compound & case & functional & remark & result \\
\hline
reaction Si$_2$H$_6$* → SiH$_3$SiH$_2$* + H* on Si-terminated IrSi(011) (axes b < a < c) precovered with 8.9 Cl per nm² & in-plane cell area 1.57 nm² & RPBE//rev-vdW-DF2 & not checked against measurements & reaction energy with each species adsorbed separately -0.47 eV \\
surface reaction CO$_2$* → CO* + O* over θ-CuAl$_2$(101) (Al/Cu termination) & - & optB88-vdW//rev-vdW-DF2 & not checked against measurements & reaction energy with each species adsorbed separately -0.97 eV \\
a-GeSe & reaction Ge-Ge + CH3OH → Ge-OCH3 + H-Ge of one molecule with one Ge-Ge bond, representative site, bond length 2.47 Å, first shell of attacked Ge: 2 Se + 2 Ge, first shell of leaving Ge: 2 Se + 2 Ge at 91°, 102°, 151° to the bond & r2SCAN on r2SCAN+rVV10 geometries & the same calculation in r2SCAN+rVV10 missed its lab check on reaction energies; a learned potential made the glass; other bonds change too & ΔE$_{rxn}$ (vs. free molecule + empty glass, negative = favourable) 1.97 eV \\
OH-terminated amorphous SiO$_2$ (4.1 OH nm⁻²) & reaction O-H* + O-SnI3* → (O)2SnI2* + HI (later ligand exchange; following O-H* + SnI4 → O-SnI3* + HI; the grafted Sn is bonded to one O of the surface), in-plane supercell area of 1.45 nm² & HSE06-D3(BJ)//r2SCAN+rVV10 & not checked against measurements; one patch of a glass that a learned potential made & reaction energy ΔE with the products at infinite separation 1.65 eV; surface reaction energy before desorption of the gaseous product 1.17 eV; E$_{des}$ of the gas-phase product 0.47 eV \\
MoSi$_2$(110) surface step SiBr$_4$(a) → SiBr$_3$(a) + Br(a) (tetragonal phase, Mo/Si-terminated) & - & optB88-vdW//rev-vdW-DF2 & not checked against measurements & reaction energy with each species adsorbed separately -0.57 eV \\
CH$_3$C* dissociation into CH$_3$* and C* on the Al/Co-terminated CoAl(110) surface & - & optB88-vdW//rev-vdW-DF2 & not checked against measurements & reaction energy with each species adsorbed separately 0.52 eV \\
the reaction SiH3Cl* → SiH2Cl* + H* on Si-terminated NiSi2(111) precovered with 15.6 Ni per nm² & 1.15 nm² cell & rev-vdW-DF2 & not checked against measurements & reaction energy with each species adsorbed separately -0.03 eV \\
a-In$_2$O$_3$ & reaction In-O + HBr → In-Br + H-O of one molecule with one In-O bond, one typical site with d(In–O) = 2.23 Å, CN(attacked In) = 6 O, CN(leaving O) = 4 In, ∠In–O–In = 101°, 103° and 114° to this bond & r2SCAN+rVV10 & this method missed its lab check on reaction energies; a learned potential made the glass; other bonds change too; the search is unsure in glasses with a metal; the molecule falls apart with no barrier; the attacked bond doesn't fully break; the gap nearly closes, so one determinant may be unreliable & ΔE$_{rxn}$ (vs. free molecule + empty glass, negative = favourable) 1.53 eV \\
a-SnO$_2$ & reaction Sn-O + NH3 → Sn-NH2 + H-O of one molecule with one Sn-O bond, single 2.01 Å bond picked for low TS energy, attacked Sn 6-fold coordinated by O, leaving O 3-fold coordinated by Sn with its other bonds at 132° and 138° to this one & rev-vdW-DF2 on r2SCAN+rVV10 geometries & the same calculation in r2SCAN+rVV10 missed its lab check on reaction energies; a learned potential made the glass; other bonds change too; the search is unsure in glasses with a metal; the attacked bond doesn't fully break & ΔE$_{rxn}$ (vs. free molecule + empty glass, negative = favourable) -0.05 eV \\
β-Si$_3$N$_4$(0001) surface with 6.0 NH$_2$ groups and 6.0 NH groups per nm² & etch step (*N)SiF3 + COF2(g) → *N(COF) + SiF4(g) (COF2 breaking the last Si-N back bond; once the site has reacted with 2 HF; the site also has a dative bond), simulation cell of 1.50 nm² & rev-vdW-DF2//r2SCAN+rVV10 & not checked against measurements; other bonds change too; the by-product is still bonded; the reference surface relaxed to a lower form & reaction energy ΔE$_r$ (free reactants to adsorbed products, desorption excluded) -1.04 eV; desorption energy E$_{des}$ of the volatile product 0.01 eV \\
reaction Ni(CH3NC(CH3)NCH2)* → Ni* + CH3NC(CH3)NCH2* on Ni/Si-terminated NiSi(010) (axes b < a < c) & - & optB88-vdW//rev-vdW-DF2 & this method puts whole depositions too far uphill & reaction energy with each species adsorbed separately -0.05 eV \\
CH$_2$CCH* dissociation into CH$_2$* and CHC* on the Hf/N-terminated HfN(100) surface & - & r2SCAN+rVV10//rev-vdW-DF2 & not checked against measurements & reaction energy with each species adsorbed separately 0.56 eV \\
elementary step *N$_2$O → *NO + *N on Ru(0001) in the presence of 1.9 adsorbed MeCp per nm² & in-plane cell area 1.59 nm² & optB88-vdW//rev-vdW-DF2 & not checked against measurements & reaction energy with each species adsorbed separately -2.17 eV \\
reaction Ta(NH2)Cp(CO)2* → TaCp(NH)(CO)2* + H* on N-terminated ε-TaN(10-11) & - & optB88-vdW//rev-vdW-DF2 & this method puts whole depositions too far uphill & reaction energy with each species adsorbed separately -1.14 eV \\
a-SiO$_2$ with OH:Si = 1:6 (Si$_{36}$O$_{75}$H$_6$ cell) & reaction Si-OH + HBr → Si-Br + H2O of one molecule with one Si-OH bond, local geometry of one site picked for a low-energy final state: 1.62 Å bond from the attacked Si (4 O ligands) to the leaving O (bound to 1 H and 1 Si, 118° apart) & PBE0-D3(BJ) on r2SCAN+rVV10 geometries & the same calculation in r2SCAN+rVV10 missed its lab check on reaction energies; the glass is a bond-switching model & E(reacted glass) + E(gas-phase by-product) − E(pristine glass) − E(gas-phase reactant) 0.06 eV \\
loss of one H atom from adsorbed CH$_3$CH$_2$NCH$_2$ to the surface, forming CH$_2$CH$_2$NCH$_2$* and H*, on Al-terminated Ni$_2$Al$_3$(10$\bar{1}$1) & - & RPBE//rev-vdW-DF2 & not checked against measurements & reaction energy with each species adsorbed separately 0.34 eV \\
bare tetragonal SrTiO3(001), SrO-ended & etch step COF2(g) → COF (on 1 O and 2 Sr) + F (on 3 Sr and 1 Ti), with the surface's Ti-O, Sr-O and Sr-O parted (COF2 breaking its C-F bond), 1.21 nm² cell & RPBE//r2SCAN+rVV10 & not checked against measurements & energy of the product relative to the separated reactants -3.43 eV \\
the reaction HI* → H* + I* on Ir(111) precovered with 2.5 Me-amd per nm² & 1.61 nm² cell, Me-amd: N,N'-dimethylacetamidinate & RPBE//rev-vdW-DF2 & not checked against measurements & reaction energy with each species adsorbed separately -1.41 eV \\
reaction Mo((CH3)3CN)2Cl* + Al(CH3)3Cl* → Mo((CH3)3CN)2(CH3)Cl* + Al(CH3)2Cl* on Mo(110) & - & rev-vdW-DF2 & this method puts whole depositions too far uphill; a pose with a barely broken bond is lower; a ligand is bound by another atom than usual & reaction energy with each species adsorbed separately -1.01 eV \\
amorphous Hf2Si2O5N2 & reaction Si-O + NH3 → Si-NH2 + H-O of one molecule with one Si-O bond, at one 1.59 Å bond picked as typical, with the attacked Si bonded to 4 O, and the leaving O to 1 Si and 1 Hf at an angle of 129° to the bond & r2SCAN+rVV10 & this method missed its lab check on reaction energies; a learned potential made the glass; other bonds change too; the search is unsure in glasses with a metal & ΔE$_{rxn}$ (vs. free molecule + empty glass, negative = favourable) 0.65 eV \\
reaction Al(CH3CH(CH2)CH3)(Me-amd)* → Al(CH3CH(CH2)CH3)* + Me-amd* on Al-terminated NiAl(100) & Me-amd: N,N'-dimethylacetamidinate & optB88-vdW//rev-vdW-DF2 & this method puts whole depositions too far uphill & reaction energy with each species adsorbed separately -0.19 eV \\
a-Si$_2$N$_2$O & reaction Si-N + CH3OH → Si-OCH3 + H-N of one molecule with one Si-N bond, min. found across such bonds & r2SCAN on r2SCAN+rVV10 geometries & the same calculation in r2SCAN+rVV10 missed its lab check on reaction energies; a learned potential made the glass; the attacked bond doesn't fully break & ΔE$_{rxn}$ (vs. free molecule + empty glass, negative = favourable) -0.36 eV \\
fluorinated (10$\bar{1}$0)-oriented wurtzite ZnO, fluorine areal density 11.9×10¹⁴ cm⁻² & ligand transfer F* + Al(NMe2)3 → NMe2* + AlF(NMe2)2, which hands NMe2 to a top Zn atom (originally bonded to 4 F and 1 O), surface area of 1.34 nm² per cell & RPBE//r2SCAN+rVV10 & not checked against measurements; the surface is metastable, as it has a lower form & E$_{rxn}$, isolated reactants to isolated products -0.86 eV; ΔE$_r$ between separated reactants and separated products, surface in its lowest-lying structure found -0.46 eV \\
Ge(111), with one H on each top Ge atom & etch step (*Ge)2GeF2 → the surface without it + GeF2(g) (GeF2 leaving; once the site has reacted with 1 HF), 1.25 nm² cell & HSE06-D3(BJ)//r2SCAN+rVV10 & r2SCAN+rVV10 missed its lab check on desorption & reaction energy ΔE with the products at infinite separation 2.29 eV \\